Computed values

[DFT-PBEsol] Co2Pd2Ni5 in #12: volume per atom = 11.4 Å³/atom
[DFT-r2SCAN] ordered Hf0.25Ti0.75O2 in #8, neutral point defect V_Ti (site 2 of 3), 36-atom simulation cell, with respect to the elemental phases: defect formation energy = 16.53 eV
[DFT-HSE06] VMoN2 in #187, point defect Sb_V, substitution level 1/9: average DOS within approximately ±0.4 eV of the Fermi level = 0.349 states/eV per atom
[DFT-r2SCAN] Sn8Si7C in #1, neutral point defect V_Si (site 3 of 7), 32-atom simulation cell, with respect to the elemental phases: defect formation energy = 0.29 eV
[DFT-r2SCAN] 4H-Ge, point defect Rh_Ge (site 2 of 2), substitution level 1/32: calculated E_LUMO − E_HOMO = 0.000 eV
[N12] CdGePAs in #9, (010)-oriented surface, 8.2 Å thick: E_vac − E_CBM = 4.06 eV
[SevenNet-0 (machine-learned potential)] Pt2Cu in #156, point defect Mn_Cu (next to 3 Cu and 9 Pt), substitution level 1/12: ΔE_sub = -0.79 eV
[DFT-PBEsol] TaMo3S4Se4, point defect P_S (site 2 of 4) in a sheet, substitution level 1/12: average DOS within approximately ±0.4 eV of the Fermi level = 0.423 states/eV per atom
[DD-PBE0+SOC] Ag2O3 in #43, point defect Ir_Ag, substitution level 1/12: calculated largest spacing between adjacent energy levels near the Fermi level = 0.450 eV, calculated E_LUMO − E_HOMO = 0.450 eV
[BEEF-vdW] Ag8In3 in #12, (110)-oriented surface, 3.7 Å thick: workfunction = 4.26 eV
[WC] SrGa3Al4 in #123, point defect Si_Al, substitution level 1/16 (remark: doubtful: it includes the strain energy of another functional's geometry): ΔE_sub = 0.48 eV
[DFT-HSE06] Sc4CN in #10, neutral point defect V_C, 24-atom simulation cell, with respect to the elemental phases (remark: doubtful: it includes the strain energy of another functional's geometry): defect formation energy = 2.30 eV
[DFT-PBEsol] LaAlS3 in R-3c: heat of formation = -1.61 eV per atom
[DFT (LDA)] CuC4N2H4Cl2, point defect Hg_Cu in a sheet, substitution level 1/4: E_vac − E_CBM = 5.44 eV
[DFT-r2SCAN] Y5PtAu4 in #123, (101)-oriented surface, 10.4 Å thick: surface formation energy = 1.32 J m⁻²
[r2SCAN+rVV10] YInAl2N4 in #82, neutral point defect V_Al (site 1 of 2), 40-atom simulation cell, with respect to the elemental phases (remark: doubtful: it includes the strain energy of another functional's geometry): defect formation energy = 9.32 eV